DFT results

aqueous [Co(C2H2N3)(H2O)5]⁺, octahedral, quartet, ligand bound by 1 ring N; ligand, in any protonation state: 1,2,3-triazole; ωB97M-V/SMD//B3LYP-D4 with no outer waters; Co partial atomic charge (IAO) 1.41 e; intrinsic atomic orbital charge on the 1,2,3-triazole ligand -0.74 e; mean IAO charge of the aqua ligands 0.07 e; IAO partial charge of the most positively charged hydrogen atom 0.435 e; integrated spin density on Co 2.79
[Co(OH)<sub>2</sub>(H<sub>2</sub>O)<sub>4</sub>]⁺(aq), six-coordinate octahedral, total spin 0; ωB97M-V/SMD//B3LYP-D4 with no outer waters; Co partial atomic charge (IAO) 1.46 e; mean IAO charge of the aqua ligands 0.17 e; average intrinsic atomic orbital (IAO) charge per OH ligand -0.57 e; IAO partial charge of the most positively charged hydrogen atom 0.442 e
aqueous-phase [Co(CO<sub>3</sub>)(H<sub>2</sub>O)<sub>4</sub>], distorted octahedral, quartet, ligand bound by 2 O; ligand, in any protonation state: carbonate; ωB97M-V/SMD//B3LYP-D4 with no outer waters; Co partial atomic charge (IAO) 1.40 e; IAO charge on the CO<sub>3</sub> ligand -1.74 e; mean IAO charge of the aqua ligands 0.08 e; IAO partial charge of the most positively charged hydrogen atom 0.434 e; integrated spin density on Co 2.77
dication [CoCl(H<sub>2</sub>O)<sub>5</sub>]²⁺ in water, six-coordinate octahedral, total spin 0; ωB97M-V/SMD//B3LYP-D4 with no outer waters; Co partial atomic charge (IAO) 1.43 e; IAO charge on the Cl ligand -0.53 e; mean IAO charge of the aqua ligands 0.22 e; IAO partial charge of the most positively charged hydrogen atom 0.458 e
[CoCl(OH)(H<sub>2</sub>O)<sub>4</sub>]⁺(aq), six-coordinate octahedral, total spin 0; ωB97M-V/SMD//B3LYP-D4 with no outer waters (remark: a closed shell was kept, though an open one is lower; a species may have a lower form); Co partial atomic charge (IAO) 1.40 e; IAO charge on the Cl ligand -0.58 e; partial charge on the hydroxide ligand from intrinsic atomic orbital analysis -0.55 e; mean IAO charge of the aqua ligands 0.18 e; IAO partial charge of the most positively charged hydrogen atom 0.445 e
[Co(C<sub>3</sub>H<sub>4</sub>N<sub>2</sub>)(OH)(H<sub>2</sub>O)<sub>4</sub>]⁺(aq), octahedral, quartet, ligand bound by 1 ring N, protonated at ring N; ligand, in any protonation state: pyrazole; ωB97M-V/SMD//B3LYP-D4 with no outer waters; Co partial atomic charge (IAO) 1.39 e; intrinsic atomic orbital charge on the pyrazole ligand 0.07 e; mean IAO charge of the aqua ligands 0.08 e; partial charge on the hydroxide ligand from intrinsic atomic orbital analysis -0.76 e; IAO partial charge of the most positively charged hydrogen atom 0.430 e; integrated spin density on Co 2.77
[Co(C<sub>6</sub>H<sub>5</sub>O<sub>3</sub>)(H<sub>2</sub>O)<sub>4</sub>]⁺(aq), octahedral, quartet, ligand bound by 1 carbonyl O and 1 phenolic O; ligand, in any protonation state: maltolate; ωB97M-V/SMD//B3LYP-D4 with no outer waters; Co partial atomic charge (IAO) 1.41 e; intrinsic atomic orbital charge on the maltolate ligand -0.74 e; mean IAO charge of the aqua ligands 0.08 e; IAO partial charge of the most positively charged hydrogen atom 0.433 e; integrated spin density on Co 2.78
aqueous-phase [CoF(OH)(H<sub>2</sub>O)<sub>4</sub>], spin-3/2 octahedral complex; ωB97M-V/SMD//B3LYP-D4 with no outer waters; Co partial atomic charge (IAO) 1.41 e; IAO charge on the F ligand -0.85 e; mean IAO charge of the aqua ligands 0.06 e; partial charge on the hydroxide ligand from intrinsic atomic orbital analysis -0.80 e; IAO partial charge of the most positively charged hydrogen atom 0.425 e; integrated spin density on Co 2.78
aqueous [Co(CH2N5)(OH)(H2O)3], trigonal bipyramidal, quartet, ligand bound by 1 ring N; ligand, in any protonation state: 5-aminotetrazolate; ωB97M-V/SMD//B3LYP-D4 with no outer waters; Co partial atomic charge (IAO) 1.37 e; intrinsic atomic orbital charge on the 5-aminotetrazolate ligand -0.74 e; mean IAO charge of the aqua ligands 0.04 e; partial charge on the hydroxide ligand from intrinsic atomic orbital analysis -0.76 e; IAO partial charge of the most positively charged hydrogen atom 0.438 e; integrated spin density on Co 2.75
aqueous species CoCl<sub>3</sub>(H<sub>2</sub>O)<sub>3</sub>⁻, distorted octahedral, quartet; ωB97M-V/SMD//B3LYP-D4 with no outer waters; Co partial atomic charge (IAO) 1.31 e; mean IAO partial charge on the Cl ligands -0.81 e; mean IAO charge of the aqua ligands 0.04 e; IAO partial charge of the most positively charged hydrogen atom 0.414 e; integrated spin density on Co 2.77
dication [Co(NH<sub>3</sub>)(H<sub>2</sub>O)<sub>5</sub>]²⁺ in water, spin-3/2 octahedral complex; ωB97M-V/SMD//B3LYP-D4 with no outer waters; Co partial atomic charge (IAO) 1.42 e; intrinsic atomic orbital charge on the ammonia ligand 0.14 e; mean IAO charge of the aqua ligands 0.09 e; IAO partial charge of the most positively charged hydrogen atom 0.435 e; integrated spin density on Co 2.80
aqueous [Co(C2H7NO)2(H2O)2]²⁺, octahedral, quartet, ligand bound by 2 alcohol OH and 2 amine N, protonated at coordinated alcohol O ×2; ligand, in any protonation state: ethanolamine; ωB97M-V/SMD//B3LYP-D4 with no outer waters; Co partial atomic charge (IAO) 1.38 e; mean intrinsic atomic orbital charge per ethanolamine ligand 0.22 e; mean IAO charge of the aqua ligands 0.09 e; IAO partial charge of the most positively charged hydrogen atom 0.435 e; integrated spin density on Co 2.77